DFT-r2SCAN predicts that Ba2SrCdGe4Si in Cm (remark: doubtful: it includes the strain energy of another functional's geometry) has an enthalpy of mixing ΔH_mix from the Cm end members Sr3CdGe4Si and Ba3CdGe4Si of 3.772 meV/atom.